a-SiO2 (4.1 OH/nm²), HfCl4 adsorbed on a full inhibitor layer of tris(dimethylamino)(methyl)silane (bound by SiMe(NMe2)3 + H* → SiC5H15N2* + C2H7N; 1.4 per nm²), less one molecule per cell,, 1.45 nm² cell by transition-state theory on r2SCAN+rVV10 (remark: not checked against measurements; one patch of a glass that a learned potential made; the slab has a lower form; with estimated vibrations) → Arrhenius activation energy of molecular desorption at 250 °C 1.48 eV, log10 of the desorption prefactor of the molecularly adsorbed species in s⁻¹ at 250 °C 18.0, log10 of the first-order rate constant for molecular desorption in s⁻¹ at 150 °C 0.4, log10 of the first-order rate constant for molecular desorption in s⁻¹ at 250 °C 3.8, log10 of the first-order rate constant for molecular desorption in s⁻¹ at 350 °C 6.0
bare Mo(110) surface, MoCl5 adsorbed on a full inhibitor layer of butyl(dimethylamino)dimethylsilane (bound by SiMe2(nBu)(NMe2) → SiC8H20N* + ½ H2; 2.0 per nm²), less one molecule per cell,, 1.54 nm² cell by transition-state theory on r2SCAN+rVV10 (remark: not checked against measurements; with estimated vibrations) → Arrhenius activation energy of molecular desorption at 400 °C 6.63 eV, log10 of the desorption prefactor of the molecularly adsorbed species in s⁻¹ at 400 °C 18.1, log10 of the first-order rate constant for molecular desorption in s⁻¹ at 250 °C -45.9, log10 of the first-order rate constant for molecular desorption in s⁻¹ at 400 °C -31.6, log10 of the first-order rate constant for molecular desorption in s⁻¹ at 550 °C -22.6
adsorbate-free amorphous Al2O3, tetrakis(ethylmethylamido)hafnium adsorbed, 1.11 nm² cell by transition-state theory on HSE06-D3(BJ)//r2SCAN+rVV10 (remark: not checked against measurements; crowded by its periodic images; includes a rearrangement of the surface; one patch of a glass that a learned potential made) → Arrhenius activation energy of molecular desorption at 250 °C 4.47 eV, log10 of the first-order rate constant for molecular desorption in s⁻¹ at 150 °C -28.9, log10 of the first-order rate constant for molecular desorption in s⁻¹ at 250 °C -18.7, log10 of the first-order rate constant for molecular desorption in s⁻¹ at 350 °C -11.8, log10 of the first-order rate constant for molecular desorption in s⁻¹ at 450 °C -6.8
bare Ru(0001) surface, HfCl4 adsorbed on a full inhibitor layer of isopropanol (bound by iPrOH → C3H7O* + ½ H2; 3.8 per nm²), less one molecule per cell,, 1.57 nm² cell by transition-state theory on rev-vdW-DF2//r2SCAN+rVV10 (remark: not checked against measurements; the inhibitors move aside, over an unknown barrier; with estimated vibrations) → Arrhenius activation energy of molecular desorption at 250 °C 2.82 eV, log10 of the first-order rate constant for molecular desorption in s⁻¹ at 150 °C -16.7, log10 of the first-order rate constant for molecular desorption in s⁻¹ at 250 °C -10.2, log10 of the first-order rate constant for molecular desorption in s⁻¹ at 350 °C -5.9
bare W(110), MoOCl4 adsorbed on a full inhibitor layer of ethanol (bound by EtOH → C2H5O* + ½ H2; 6.7 per nm²), 1.48 nm² cell by transition-state theory on rev-vdW-DF2//r2SCAN+rVV10 (remark: not checked against measurements; each molecule is taken to wait as the bound ion; the adsorbed precursor is ionized, so this holds only at about one per cell; with estimated vibrations) → Arrhenius activation energy of molecular desorption at 400 °C 1.76 eV, log10 of the first-order rate constant for molecular desorption in s⁻¹ at 250 °C -0.4, log10 of the first-order rate constant for molecular desorption in s⁻¹ at 400 °C 3.4, log10 of the first-order rate constant for molecular desorption in s⁻¹ at 550 °C 5.8
bare Cu(111) surface, (tert-butyl)(dimethylamino)dimethylsilane adsorbed, 0.88 nm² cell by transition-state theory on r2SCAN+rVV10 → Arrhenius activation energy of molecular desorption at 250 °C 0.84 eV, log10 of the desorption prefactor of the molecularly adsorbed species in s⁻¹ at 250 °C 17.4, log10 of the first-order rate constant for molecular desorption in s⁻¹ at 150 °C 7.3, log10 of the first-order rate constant for molecular desorption in s⁻¹ at 250 °C 9.3, log10 of the first-order rate constant for molecular desorption in s⁻¹ at 350 °C 10.5, log10 of the first-order rate constant for molecular desorption in s⁻¹ at 450 °C 11.5
disordered RuO2 layer on Ru(0001), with 3.8 OH per nm² (a model of ruthenium's native oxide), MoCl5 adsorbed on a full inhibitor layer of bis(dimethylamino)dimethylsilane (bound by SiMe2(NMe2)2 + H* → SiC4H12N* + C2H7N; 1.9 per nm²), less one molecule per cell,, 1.57 nm² cell by transition-state theory on r2SCAN+rVV10 (remark: not checked against measurements; its electronic state is in doubt; one patch of a glass that a learned potential made; with estimated vibrations) → Arrhenius activation energy of molecular desorption at 400 °C 3.21 eV, log10 of the desorption prefactor of the molecularly adsorbed species in s⁻¹ at 400 °C 19.0, log10 of the first-order rate constant for molecular desorption in s⁻¹ at 250 °C -11.9, log10 of the first-order rate constant for molecular desorption in s⁻¹ at 400 °C -5.0, log10 of the first-order rate constant for molecular desorption in s⁻¹ at 550 °C -0.6
clean (100)-oriented TiN surface, (diethylamino)trimethylsilane adsorbed, 1.16 nm² cell by transition-state theory on optB88-vdW//r2SCAN+rVV10 (remark: not checked against measurements) → Arrhenius activation energy of molecular desorption at 250 °C 0.90 eV, log10 of the first-order rate constant for molecular desorption in s⁻¹ at 150 °C 8.6, log10 of the first-order rate constant for molecular desorption in s⁻¹ at 250 °C 10.7, log10 of the first-order rate constant for molecular desorption in s⁻¹ at 350 °C 12.1, log10 of the first-order rate constant for molecular desorption in s⁻¹ at 450 °C 13.0
a-HfO2 (6.7 OH/nm²), HfI4 adsorbed on a full inhibitor layer of trimethoxy(propyl)silane (bound by Si(nPr)(OMe)3 + H* → SiC5H13O2* + CH4O; 2.5 per nm²), less one molecule per cell,, 1.19 nm² cell by transition-state theory on optB88-vdW//r2SCAN+rVV10 (remark: not checked against measurements; one patch of a glass that a learned potential made; with estimated vibrations) → Arrhenius activation energy of molecular desorption at 250 °C 1.55 eV, log10 of the first-order rate constant for molecular desorption in s⁻¹ at 150 °C 0.4, log10 of the first-order rate constant for molecular desorption in s⁻¹ at 250 °C 3.9, log10 of the first-order rate constant for molecular desorption in s⁻¹ at 350 °C 6.3
amorphous Si3N4 surface with 4.3 NH2 nm⁻² and 4.3 NH nm⁻², MoCl5 adsorbed on a full inhibitor layer of dichlorodimethylsilane (bound by SiMe2Cl2 + H* → SiC2H6Cl* + HCl; 2.6 per nm²), less one molecule per cell,, 1.16 nm² cell by transition-state theory on rev-vdW-DF2//r2SCAN+rVV10 (remark: not checked against measurements; one patch of a glass that a learned potential made; the slab has a lower form; with estimated vibrations) → Arrhenius activation energy of molecular desorption at 400 °C 1.05 eV, log10 of the first-order rate constant for molecular desorption in s⁻¹ at 250 °C 9.0, log10 of the first-order rate constant for molecular desorption in s⁻¹ at 400 °C 11.3, log10 of the first-order rate constant for molecular desorption in s⁻¹ at 550 °C 12.7
amorphous Ta2O5 with 4.7 OH per nm², tetrakis(dimethylamido)hafnium adsorbed on a full inhibitor layer of acetic acid (bound by AcOH + OH* → C2H3O2* + H2O; 3.9 per nm²), less one molecule per cell,, 1.27 nm² cell by transition-state theory on HSE06-D3(BJ)//r2SCAN+rVV10 (remark: not checked against measurements; one patch of a glass that a learned potential made; the slab has a lower form; with estimated vibrations) → Arrhenius activation energy of molecular desorption at 250 °C 1.24 eV, log10 of the first-order rate constant for molecular desorption in s⁻¹ at 150 °C 9.0, log10 of the first-order rate constant for molecular desorption in s⁻¹ at 250 °C 11.8
hydroxylated m-ZrO2(-111) surface (4.5 bridging OH/nm²), H2O adsorbed on a full inhibitor layer of acetic acid (bound by AcOH + OH* → C2H3O2* + H2O; 4.5 per nm²), 1.33 nm² cell by transition-state theory on rev-vdW-DF2//r2SCAN+rVV10 (remark: r2SCAN+rVV10 missed its lab check on layers' densities and losses) → Arrhenius activation energy of molecular desorption at 250 °C 0.97 eV, log10 of the first-order rate constant for molecular desorption in s⁻¹ at 150 °C 4.8, log10 of the first-order rate constant for molecular desorption in s⁻¹ at 250 °C 7.1, log10 of the first-order rate constant for molecular desorption in s⁻¹ at 350 °C 8.5, log10 of the first-order rate constant for molecular desorption in s⁻¹ at 450 °C 9.6